Computed values

crystal & space group & case & method & remark & V/N [Å^3/atom] \\
\hline
NiZnSc$_{4}$Mg$_{4}$ & Cmmm, #65 & - & DFT-LDA & - & 19 \\
CdNb$_{2}$Cl$_{6}$ & C2/m, #12 & - & r2SCAN+D3(BJ) & - & 22 \\
Ca$_{5}$Se$_{4}$Te & I4/m, #87 & - & PET-OMat-S+D3(BJ) (machine-learned potential) & - & 27 \\
PbGe$_{2}$SeTe$_{2}$ & P3m1, #156 & - & SCAN+rVV10 & - & 28 \\
SnPb$_{4}$S$_{3}$TeSe & Imm2, #44 & - & DFT (r2SCAN) & doubtful: the cells may differ in a second way, such as a distortion that only some of them made, so their differences needn't come from the stated change & 29 \\
Pd$_{5}$Mg & Cmmm, #65 & at 3 GPa & hybrid DFT (HSE06) & - & 15 \\
AlZn$_{2}$PN$_{4}$ & I-4, #82 & - & hybrid DFT (HSE06) & - & 10 \\
PtMnBr$_{6}$ & R-3, #148 & - & vdW-DF-cx & - & 24 \\
ZnCu$_{2}$La$_{2}$ & Immm, #71 & - & DFT (PBEsol) & - & 21 \\
Sn$_{4}$NiPd & P4/mmm, #123 & - & DFT-LDA & - & 21 \\
ZnBa & Cmcm, #63 & - & hybrid DFT (HSE06) & - & 37 \\
Al$_{2}$CuTi & P4/mmm, #123 & - & DFT-LDA & - & 14 \\
Bi2Ir & Fm-3m & - & DFT (PBEsol) & - & 25 \\
CsCuC2 & P42/mmc & - & SevenNet-l3i5+D3(BJ) (machine-learned potential) & - & 28 \\
Rh$_{3}$Ir & Pmmm, #47 & - & OFR2 & - & 14 \\
InAl$_{2}$GaAs$_{2}$PSb & Pm, #6 & - & BEEF-vdW & - & 26 \\